Relaxed structures from a DFT study of the etch step (*Ge)(*GeCl)(*Si)SiCl → the surface without it + SiCl2(g) (SiCl2 leaving, with its neighbour's Cl; once the site has reacted with 1 Cl2) on bare Si0.5Ge0.5(100), with buckled dimers (p(2×2))

They can include metastable forms, forms that only their symmetry keeps from distorting, and reference structures, such as a clean host or a free molecule. Many lattices were held, and may come from another functional. Learned potentials proposed many of the starting structures, and made any amorphous part.

A slab (2 Cl, 28 Ge, 16 H and 28 Si atoms), relaxed in r2SCAN+rVV10 with the first 32 atoms held:
74
Lattice="11.0667 0 0 0 11.0667 0 0 0 25" pbc="T T F"
H 3.598 0.842 6.015
H 9.121 0.841 6.005
H 4.704 1.916 6.021
H 10.257 1.954 6.036
H 0.807 3.582 6.037
H 6.372 3.599 6.016
H 1.93 4.685 6.029
H 7.483 4.721 6.046
H 9.133 6.326 6.044
H 3.584 6.371 6
H 4.724 7.489 6.036
H 10.237 7.505 6.044
H 0.831 9.102 6.049
H 6.342 9.119 6.042
H 1.928 10.234 6.016
H 7.467 10.225 6.018
Ge 2.767 0 6.959
Ge 8.3 0 6.959
Si 0 2.767 6.959
Ge 5.533 2.767 6.959
Ge 2.767 5.533 6.959
Si 8.3 5.533 6.959
Si 0 8.3 6.959
Si 5.533 8.3 6.959
Si 1.383 1.383 8.343
Ge 6.917 1.383 8.343
Si 4.15 4.15 8.343
Ge 9.683 4.15 8.343
Si 1.383 6.917 8.343
Si 6.917 6.917 8.343
Ge 4.15 9.683 8.343
Ge 9.683 9.683 8.343
Si 5.534 0 9.728
Si 2.707 2.828 9.677
Si 0.053 5.516 9.701
Ge 5.548 5.515 9.727
Ge 2.768 8.259 9.746
Si 8.244 8.315 9.684
Ge 0.011 0.035 9.766
Ge 8.352 2.72 9.789
Ge 4.089 1.411 11.005
Ge 9.655 6.909 10.967
Si 6.961 4.143 11.068
Si 1.417 9.691 11.062
Si 9.741 1.388 11.24
Si 1.353 4.138 11.152
Ge 4.174 6.89 11.23
Ge 6.891 9.676 11.175
Ge 5.549 2.777 12.423
Si 8.32 5.517 12.355
Ge 0.016 8.292 12.368
Si 2.769 11.046 12.393
Ge 8.332 0.003 12.638
Si 0.037 2.76 12.6
Ge 2.725 5.496 12.644
Si 5.52 8.311 12.638
Si 6.96 6.82 13.806
Si 1.51 1.359 13.876
Ge 9.592 4.177 13.899
Si 9.746 9.605 13.918
Si 4.037 9.7 13.892
Ge 6.962 1.497 14.05
Ge 1.376 7.063 13.988
Ge 4.073 3.996 14.066
Si 0.749 10.371 14.645
Si 4.839 0.666 14.67
Si 6.212 4.777 14.689
Si 10.611 5.991 15.1
Ge 8.835 7.693 15.068
Ge 2.393 8.793 15.523
Ge 3.14 2.202 15.553
Ge 7.917 3.255 15.571
Cl 11.026 5.493 17.062
Cl 8.183 8.25 17.077

A slab (2 Cl, 28 Ge, 16 H and 28 Si atoms), relaxed in r2SCAN+rVV10 with the first 32 atoms held:
74
Lattice="11.0667 0 0 0 11.0667 0 0 0 25" pbc="T T F"
H 3.598 0.842 6.015
H 9.121 0.841 6.005
H 4.704 1.916 6.021
H 10.257 1.954 6.036
H 0.807 3.582 6.037
H 6.372 3.599 6.016
H 1.93 4.685 6.029
H 7.483 4.721 6.046
H 9.133 6.326 6.044
H 3.584 6.371 6
H 4.724 7.489 6.036
H 10.237 7.505 6.044
H 0.831 9.102 6.049
H 6.342 9.119 6.042
H 1.928 10.234 6.016
H 7.467 10.225 6.018
Ge 2.767 0 6.959
Ge 8.3 0 6.959
Si 0 2.767 6.959
Ge 5.533 2.767 6.959
Ge 2.767 5.533 6.959
Si 8.3 5.533 6.959
Si 0 8.3 6.959
Si 5.533 8.3 6.959
Si 1.383 1.383 8.343
Ge 6.917 1.383 8.343
Si 4.15 4.15 8.343
Ge 9.683 4.15 8.343
Si 1.383 6.917 8.343
Si 6.917 6.917 8.343
Ge 4.15 9.683 8.343
Ge 9.683 9.683 8.343
Si 2.715 2.822 9.672
Si 0.044 5.525 9.704
Ge 5.535 5.528 9.727
Ge 2.773 8.255 9.75
Si 8.243 8.317 9.686
Si 5.54 11.057 9.716
Ge 0.013 0.028 9.776
Ge 8.345 2.726 9.79
Ge 4.093 1.386 10.989
Ge 9.64 6.909 10.987
Si 6.941 4.147 11.054
Si 1.363 4.152 11.13
Si 1.42 9.672 11.074
Si 9.733 1.393 11.242
Ge 6.887 9.678 11.17
Ge 4.18 6.907 11.255
Ge 5.503 2.795 12.376
Si 8.232 5.569 12.358
Ge 11.047 8.313 12.415
Si 2.762 11.05 12.393
Si 0.062 2.765 12.567
Ge 2.732 5.477 12.646
Ge 8.358 11.04 12.633
Si 5.55 8.32 12.668
Ge 9.672 4.265 13.827
Si 1.503 1.364 13.867
Si 7.036 6.911 13.885
Si 4.043 9.715 13.892
Ge 6.888 1.438 13.961
Ge 4.141 3.997 14.007
Ge 1.452 7.068 14.048
Si 9.665 9.541 14.002
Si 0.66 10.398 14.628
Si 4.762 0.7 14.684
Si 10.368 6.373 14.702
Ge 7.736 3.435 15.111
Si 5.97 5.158 15.061
Ge 8.638 7.89 15.525
Ge 2.377 8.874 15.535
Ge 3.108 2.276 15.556
Cl 5.534 5.692 17.011
Cl 8.302 2.946 17.159

A slab (2 Cl, 28 Ge, 16 H and 28 Si atoms), relaxed in r2SCAN+rVV10 with the first 32 atoms held:
74
Lattice="11.0667 0 0 0 11.0667 0 0 0 25" pbc="T T F"
H 3.598 0.842 6.015
H 9.121 0.841 6.005
H 4.704 1.916 6.021
H 10.257 1.954 6.036
H 0.807 3.582 6.037
H 6.372 3.599 6.016
H 1.93 4.685 6.029
H 7.483 4.721 6.046
H 9.133 6.326 6.044
H 3.584 6.371 6
H 4.724 7.489 6.036
H 10.237 7.505 6.044
H 0.831 9.102 6.049
H 6.342 9.119 6.042
H 1.928 10.234 6.016
H 7.467 10.225 6.018
Ge 2.767 0 6.959
Ge 8.3 0 6.959
Si 0 2.767 6.959
Ge 5.533 2.767 6.959
Ge 2.767 5.533 6.959
Si 8.3 5.533 6.959
Si 0 8.3 6.959
Si 5.533 8.3 6.959
Si 1.383 1.383 8.343
Ge 6.917 1.383 8.343
Si 4.15 4.15 8.343
Ge 9.683 4.15 8.343
Si 1.383 6.917 8.343
Si 6.917 6.917 8.343
Ge 4.15 9.683 8.343
Ge 9.683 9.683 8.343
Si 2.725 2.824 9.667
Si 0.042 5.529 9.702
Ge 5.536 5.528 9.74
Si 8.242 8.306 9.68
Si 5.536 11.059 9.712
Ge 0.012 0.029 9.771
Ge 8.339 2.733 9.797
Ge 2.776 8.252 9.752
Ge 4.096 1.387 10.997
Ge 9.636 6.905 10.996
Si 1.386 4.168 11.11
Si 6.942 4.152 11.086
Si 1.42 9.675 11.067
Ge 6.866 9.654 11.146
Si 9.731 1.391 11.231
Ge 4.178 6.904 11.268
Ge 5.491 2.803 12.427
Si 8.235 5.573 12.408
Ge 11.053 8.313 12.407
Si 2.76 11.046 12.392
Si 0.101 2.766 12.513
Ge 8.348 10.998 12.578
Ge 2.73 5.48 12.668
Si 5.542 8.32 12.683
Si 1.508 1.391 13.836
Ge 9.773 4.225 13.851
Si 7.026 6.924 13.931
Si 4.009 9.692 13.905
Ge 6.908 1.31 13.999
Si 9.638 9.536 13.964
Ge 4.137 4.013 14.072
Ge 1.44 7.081 14.054
Ge 7.499 3.614 14.51
Si 4.727 0.687 14.642
Si 0.601 10.452 14.553
Si 10.351 6.374 14.678
Si 5.71 5.445 15.243
Ge 8.649 7.905 15.529
Ge 2.276 8.948 15.511
Ge 3.097 2.257 15.56
Cl 4.406 6.779 16.267
Cl 6.622 4.687 17.031

A slab (2 Cl, 28 Ge, 16 H and 28 Si atoms), relaxed in r2SCAN+rVV10 with the first 32 atoms held:
74
Lattice="11.0667 0 0 0 11.0667 0 0 0 25" pbc="T T F"
H 3.598 0.842 6.015
H 9.121 0.841 6.005
H 4.704 1.916 6.021
H 10.257 1.954 6.036
H 0.807 3.582 6.037
H 6.372 3.599 6.016
H 1.93 4.685 6.029
H 7.483 4.721 6.046
H 9.133 6.326 6.044
H 3.584 6.371 6
H 4.724 7.489 6.036
H 10.237 7.505 6.044
H 0.831 9.102 6.049
H 6.342 9.119 6.042
H 1.928 10.234 6.016
H 7.467 10.225 6.018
Ge 2.767 0 6.959
Ge 8.3 0 6.959
Si 0 2.767 6.959
Ge 5.533 2.767 6.959
Ge 2.767 5.533 6.959
Si 8.3 5.533 6.959
Si 0 8.3 6.959
Si 5.533 8.3 6.959
Si 1.383 1.383 8.343
Ge 6.917 1.383 8.343
Si 4.15 4.15 8.343
Ge 9.683 4.15 8.343
Si 1.383 6.917 8.343
Si 6.917 6.917 8.343
Ge 4.15 9.683 8.343
Ge 9.683 9.683 8.343
Si 2.727 2.818 9.675
Si 0.038 5.529 9.706
Ge 5.534 5.53 9.724
Ge 2.77 8.259 9.748
Si 8.247 8.303 9.691
Si 5.536 11.063 9.717
Ge 0.014 0.029 9.773
Ge 8.352 2.719 9.789
Ge 4.119 1.406 11.018
Si 6.949 4.153 11.043
Ge 9.633 6.895 11.019
Si 1.366 4.152 11.112
Si 1.428 9.685 11.075
Si 9.736 1.383 11.243
Ge 4.176 6.907 11.247
Ge 6.882 9.673 11.152
Ge 5.546 2.825 12.41
Si 8.223 5.53 12.397
Ge 11.051 8.326 12.412
Si 2.771 11.061 12.401
Si 0.065 2.782 12.547
Ge 2.714 5.486 12.632
Ge 8.325 11.036 12.618
Si 5.538 8.328 12.655
Si 1.501 1.386 13.855
Ge 9.622 4.181 13.852
Si 7.044 6.934 13.875
Si 4.029 9.705 13.905
Ge 6.931 1.48 13.971
Ge 4.11 3.988 13.995
Ge 1.424 7.064 14.04
Si 9.637 9.543 13.983
Si 0.62 10.429 14.59
Si 4.81 0.673 14.674
Si 10.363 6.293 14.688
Si 5.623 5.495 15.089
Ge 3.137 2.241 15.546
Ge 8.535 2.631 15.519
Ge 8.67 7.859 15.506
Ge 2.312 8.902 15.514
Cl 6.882 4.314 16.434
Cl 4.62 6.593 16.525

A slab (28 Ge, 16 H and 27 Si atoms), relaxed in r2SCAN+rVV10 with the first 32 atoms held:
71
Lattice="11.0667 0 0 0 11.0667 0 0 0 25" pbc="T T F"
H 3.598 0.842 6.015
H 9.121 0.841 6.005
H 4.704 1.916 6.021
H 10.257 1.954 6.036
H 0.807 3.582 6.037
H 6.372 3.599 6.016
H 1.93 4.685 6.029
H 7.483 4.721 6.046
H 9.133 6.326 6.044
H 3.584 6.371 6
H 4.724 7.489 6.036
H 10.237 7.505 6.044
H 0.831 9.102 6.049
H 6.342 9.119 6.042
H 1.928 10.234 6.016
H 7.467 10.225 6.018
Ge 2.767 0 6.959
Ge 8.3 0 6.959
Si 0 2.767 6.959
Ge 5.533 2.767 6.959
Ge 2.767 5.533 6.959
Si 8.3 5.533 6.959
Si 0 8.3 6.959
Si 5.533 8.3 6.959
Si 1.383 1.383 8.343
Ge 6.917 1.383 8.343
Si 4.15 4.15 8.343
Ge 9.683 4.15 8.343
Si 1.383 6.917 8.343
Si 6.917 6.917 8.343
Ge 4.15 9.683 8.343
Ge 9.683 9.683 8.343
Si 2.744 2.807 9.683
Si 0.051 5.518 9.715
Ge 5.512 5.555 9.721
Ge 2.735 8.296 9.735
Si 8.257 8.281 9.695
Si 5.552 11.05 9.735
Ge -0.001 0.042 9.756
Ge 8.32 2.745 9.787
Ge 4.148 1.408 11.042
Si 6.914 4.175 11.048
Ge 9.62 6.851 11.03
Si 1.394 4.138 11.123
Si 1.393 9.714 11.08
Si 9.719 1.39 11.206
Ge 4.123 6.945 11.21
Ge 6.904 9.631 11.174
Si 8.224 5.487 12.443
Ge 11.015 8.315 12.395
Si 2.796 11.048 12.392
Si 0.063 2.753 12.517
Ge 5.57 2.835 12.484
Ge 2.764 5.476 12.634
Ge 8.336 11.056 12.6
Si 5.498 8.298 12.657
Si 1.516 1.404 13.823
Ge 9.622 4.04 13.907
Si 6.676 6.603 13.87
Si 4.105 9.796 13.895
Ge 6.943 1.398 14.025
Ge 1.355 7.017 13.956
Si 9.715 9.658 13.975
Ge 4.569 4.551 14.087
Ge 3.686 2.255 14.647
Ge 8.743 7.545 14.635
Si 0.779 10.395 14.614
Si 10.483 6.025 14.898
Si 5.096 0.415 15.223
Ge 7.657 3.403 15.224
Ge 2.394 8.803 15.359
